Calculations on GaAlHgSe₂Te₂ (C2) with hybrid DFT (HSE06) yield a mean Al–neighbor distance (4 nearest neighbors) of 2.519 Å.

With rev-vdW-DF2, we obtain for a Si-for-C substitution (site 3 of 3) in W₂NbTaC₃ (R3m) (1 of 12 replaced) a density of states N(E) averaged over approximately EF ± 0.4 eV of 0.440 states/eV per atom.

Calculations on a neutral As-on-Sn antisite (site 3 of 3) in Ba2Au3Sn4As (P-4m2) (30-atom cell, from the pure elements) with hybrid DFT (HSE06) (remark: doubtful: it includes the strain energy of another functional's geometry) yield a formation energy E_f of 0.24 eV.

With DFT (r2SCAN), we obtain for AlPdBaSi₂ (I4̄m2) a cell volume per atom of 20.1 Å3/atom.

Calculations on a neutral vacant Al site (6-fold site) in Al₇Ag₂La₂Sr (C2/m) (cell size N_atoms = 36) with DFT (r2SCAN) yield an average nearest-neighbor outward relaxation at the defect site of 0.014 Å and a max. displacement of host atoms of 0.076 Å.

With DFT (r2SCAN), we obtain for Ti₃C₂O (C2/m) a cell volume per atom of 10.0 Å3/atom.

Calculations on a neutral vacant Ir site in cubic Laves phase Ir₂Yb (Yb-rich limit, 24-atom supercell) with DFT-PBEsol yield a formation energy E_f of 0.91 eV.

Calculations on a sheet of GeS with r2SCAN+rVV10 (remark: doubtful) yield a VBM depth below vacuum of 6.75 eV.

Calculations on an As-for-Si substitution in Al₃FeTi₃Si₂ (P31m) (1 of 6 replaced) with DFT (LDA) (remark: doubtful: it includes the strain energy of another functional's geometry) yield a ΔE_sub of 0.00 eV.

With DFT-PBEsol, we obtain for a neutral vacant Rb site in CrRbI₃ (P1̄) (pure-element reservoirs, 30-atom supercell) a formation energy E_f of 2.16 eV.

Calculations on GaRuSc (P6̄2m) with r2SCAN+SOC yield a density of states N(E) averaged over approximately EF ± 0.4 eV of 0.497 states/eV per atom.

With DFT-PBEsol, we obtain for the (010) surface plane of Mo₃Nb₂Ti (Cmm2) (film thickness 9.0 Å) a surface energy of 2.65 J m⁻².